Calculated properties

(100) SrSnP surface (P4/nmm, no. 129), 8.6 Å film / PET-OMAD-S (machine-learned potential) / surface energy γ: 0.70 J/m^2
mercury(II) sulfide (HgS) (P6₃mc, no. 186), (101̄0)-oriented surface, 7.4 Å film / DFT-HSE06 / theoretical E_g^dir: 1.288 eV [experiment: bulk HgS (cinnabar (alpha), P3121): band gap = 2.1 eV (direct)]
PbPTe₃ (R3̄, no. 148), nanosheet, 1 layer / r2SCAN+rVV10 / ionization potential: 5.35 eV
manganous oxide (MnO) (R3̄m, no. 166), Cl(O) center, 1 in 14 / LAK (remark: doubtful) / net spin magnetic moment per cell: 0.002 μB / highest spin moment of any atom: 4.459 μB
AgCuAl₄ (Cmme, no. 67) / DFT-PBE / volume: 16.4 Å3/atom
TiMoRe₂ (Fm3̄m, no. 225) / DFT-PBE / heat of formation: -0.28 eV atom⁻¹
WRuO4 (Cmmm), (100) surface, 6.8 Å film / DFT-PBEsol / electronic density of states near the Fermi level (within about 0.2 eV): 0.612 states/eV per atom
(100) SrCu₂Sb₂ surface (P4/nmm, no. 129), 4.5 Å film / PET-OMAD-S (machine-learned potential) / surface energy γ: 0.60 J/m^2
(100) ZrSi₃O₈ surface (Cmmm, no. 65), 9.1 Å film / DFT-PBE / electron affinity: 4.82 eV
GeSi₅ (P3m1, no. 156), Va(Si)⁰ center (site 7 of 10), 36-atom cell / DFT-PBE / mean outward displacement of first-shell atoms from the defect site: -0.186 Å / largest displacement of a host atom: 0.245 Å
ordered GaTe₀.₂₅Se₀.₂₅S₀.₅ (R3m, no. 160), S(Se)⁰ center, 32-atom cell, from the pure elements / PET-OMat-S (machine-learned potential) (remark: doubtful: it includes the strain energy of another functional's geometry) / defect formation enthalpy ΔH_f: -0.16 eV
(112̄0) WC-type tantalum(IV) carbide surface (P6̄m2, no. 187), 6.1 Å film / DFT-PBE / electronic density of states near the Fermi level (within about 0.2 eV): 0.501 states/eV per atom